Compound & Symmetry & System & Method & Remark & Result & experiment \\
\hline
HfAgGa2 & P4/mmm & on the lattice of NbAgGa2 & SCAN & - & DOS within ~0.2 eV of E_F 0.284 states/eV per atom & - \\
BaNa2Mg & Fm-3m, #225 & - & vdW-DF3-opt2 & - & E_form 0.05 eV per atom & - \\
PdSe & P42/mmc, #131 & at p = 6 GPa & DFT (LDA) & - & calculated energy gap 0.00 eV & PdSe (P42/m) at ambient pressure: band gap = 0.2 eV (thermal gap) \\
Ti2VAlN2 & Imm2, #44 & - & r2SCAN+SOC & doubtful: the average over energy may be far from the value at the Fermi level itself, and can even change the other way & DOS within ~0.2 eV of E_F 0.596 states/eV per atom & - \\
Co2GeS4 & I-42m, #121 & - & DFT-PBEsol & - & lowest q = 0 optical phonon frequency ν_opt (minus sign if imaginary) 103.5 cm⁻¹ & - \\
PbGe8Si3 & P3m1 & - & optB88-vdW & - & E_form 0.13 eV per atom & - \\
Li2MgGeTe4 & I-4 & - & AM05 & - & V/N 31.5 Å³/atom & - \\
HfTiNb8 & Cmmm, #65 & - & DFT-PBEsol & - & V/N 17.7 Å³/atom & - \\
palladinite (PdO) & - & uniaxially strained by +1% along [001] & DFT-r2SCAN & - & mean lateral strain ε_lat -0.468 % & - \\
SnPb4Se2Te3 & R3m, #160 & - & TASK & doubtful & m_e* 0.21 m0 & - \\
CsKRb2Mg4Bi4 & I4mm, #107 & - & DFT (LDA) & - & E_form -0.59 eV per atom & - \\
Y4Au3Cd & P4/mmm, #123 & - & PET-MAD-S 1.6 (machine-learned potential) & - & E_form -0.79 eV per atom & - \\
AgCuGa2Te2S2 & C2, #5 & - & N12 & doubtful: the gap is so narrow that the bands may be inverted & m_h* (harmonic average over directions) 0.169 m0 & - \\
B5N2P2As & R3m, #160 & - & TM & - & calculated energy gap 0.21 eV & - \\
monoclinic Bi2O3 & - & at p = 15 GPa & DFT-r2SCAN & - & calculated energy gap 2.33 eV & Bi2O3 (P21/c) at ambient pressure: band gap = 2.8 eV (approximate) \\
Ga2SbSe & P4/mmm, #123 & - & DFT (LDA) & - & lowest q = 0 optical phonon frequency ν_opt (minus sign if imaginary) -55.85 cm⁻¹ & - \\